Q: What does r²SCAN give for NaScS2 (space group P3m1)?
A: The hole mass (harmonic mean over directions) is 0.547 m_e and the median energy of the optical transitions is 5.521 eV.

Q: What does GLLB-SC give for BaGaSb (space group P3m1)?
A: The hole mass (harmonic mean over directions) is 0.340 m_e.

Q: What does PBEsol give for YS2 (space group Immm)?
A: The hole mass (harmonic mean over directions) is 0.473 m_e and the median energy of the optical transitions is 5.218 eV.

Task: estimate the r²SCAN result for rhombohedral KNbO3 (remark: doubtful).
Answer: hole mass (harmonic mean over directions) 1.687 m_e

Task: estimate the LDA result for BrClH2O2Pb2 (space group P3m1).
Answer: hole mass (harmonic mean over directions) 1.832 m_e

Q: What does HSE06 give for BeCdMgSSe2 (space group Pmn21) (2 + 2 superlattice)?
A: The hole mass (harmonic mean over directions) is 0.476 m_e.

Q: What does GLLB-SC give for SeZn (space group P42/mnm)?
A: The hole mass (harmonic mean over directions) is 0.348 m_e.
Experiment gives SeZn (F-43m) a hole mass of 0.6 m_e (density-of-states).

Q: What does PBEsol give for Cu2O2Sr (space group I41/amd)?
A: The hole mass (harmonic mean over directions) is 0.656 m_e.

Q: What does PBEsol give for Ba3SSeTe (space group P2/c) (2 + 2 superlattice)?
A: The hole mass (harmonic mean over directions) is 0.464 m_e.

Q: What does PBEsol give for AsB2P (space group P-4m2) (2 + 2 superlattice)?
A: The hole mass (harmonic mean over directions) is 0.254 m_e and the median energy of the optical transitions is 5.716 eV.

Q: What does mTASK give for P2Ru2SSe (space group P-1) (4 + 4 superlattice)?
A: The hole mass (harmonic mean over directions) is 0.582 m_e.

Task: estimate the LDA result for Br6Rb2Zr (space group Fm-3m) (remark: doubtful).
Answer: hole mass (harmonic mean over directions) 0.905 m_e

Q: What does PBEsol give for Ba2Mg2BiSbH2 (space group P4mm) (1 + 1 superlattice)?
A: The hole mass (harmonic mean over directions) is 0.287 m_e.

Q: What does HSE06 give for Ag2AlO4Sc (space group P2/m) (3 + 3 superlattice)?
A: The hole mass (harmonic mean over directions) is 1.376 m_e.

Q: What does BEEF-vdW give for C2CdN4Zn (space group P-3m1) (3 + 3 superlattice) (remark: doubtful)?
A: The hole mass (harmonic mean over directions) is 0.798 m_e.

Q: What does HSE06 give for CuFeO4Sr2 (space group C2/m) (2 + 2 superlattice) (remark: not the ground state)?
A: The hole mass (harmonic mean over directions) is 0.893 m_e and the largest spin moment on one atom is 2.674 μB.

Task: estimate the LDA result for Ca2Mg4S3Se3 (space group P2/m) (1 + 1 superlattice).
Answer: hole mass (harmonic mean over directions) 0.419 m_e

Task: estimate the r²SCAN result for Zn2HfSnO6 (space group R3) (1 + 1 superlattice) (remark: doubtful).
Answer: hole mass (harmonic mean over directions) 3.522 m_e

Task: estimate the r²SCAN result for AgCuO3 (space group C2) (1 + 1 superlattice) (remark: doubtful).
Answer: hole mass (harmonic mean over directions) 3.011 m_e

Task: estimate the r²SCAN result for Cu2AlGaO4 (space group P-3m1) (1 + 1 superlattice) (remark: doubtful: two programs disagree under PBEsol).
Answer: hole mass (harmonic mean over directions) 4.164 m_e

Task: estimate the GLLB-SC result for Ba2FHI2 (space group P-4m2) (1 + 1 superlattice) (remark: doubtful).
Answer: hole mass (harmonic mean over directions) 2.122 m_e

Q: What does LAK give for AuCl4K (space group C2/c)?
A: The hole mass (harmonic mean over directions) is 3.102 m_e.

Q: What does WC give for Ag2Au2SnGeO4 (space group C2) (1 + 1 superlattice)?
A: The hole mass (harmonic mean over directions) is 0.484 m_e.

Q: What does r²SCAN give for BiRu3SbTi2 (space group R3m) (2 + 2 superlattice)?
A: The hole mass (harmonic mean over directions) is 0.537 m_e.